HfN (Fm-3m), Be migration by the vacancy mechanism, on Hf's site, paired with a vacancy of Hf | DFT-r2SCAN | net Bader charge of the Be atom in the transition state: 1.68 e | magnetic moment of Be at the transition state: 0 μ_B | relaxation volume ΔV_rel at the transition state: 1.2 Å3 | minimum Be-N distance at the transition state: 1.64 Å
gallium zinc oxide (amorphous, 1 Ga per 5 Zn), Zn atom (bonded to 4 O at 1.93 to 2.12 Å), defect-free, quenched sample 4 | r2SCAN with semicore states (remark: such values missed their lab check; a learned potential made the glass) | nuclear quadrupole coupling constant C_Q of ⁶⁷Zn: 18.8 MHz
the reaction O2* → 2 O* on Ir(111) precovered with 1.9 hfac per nm², 1.61 nm² cell, hfac: hexafluoroacetylacetonate | RPBE//rev-vdW-DF2 (remark: any barrier to entering the layer is left out) | transition-state energy referenced to the vapor-phase reactant: -0.41 eV
the reactant complex of the gas-phase insertion Ta(CH3)3Cl2 + SiCl2 → Ta(SiCl3)(CH3)3Cl, singlet | ωB97M-V//ωB97X-D3(BJ) (remark: not checked against measurements) | enthalpy relative to the separated reactants at 298 K: -15.3 kJ/mol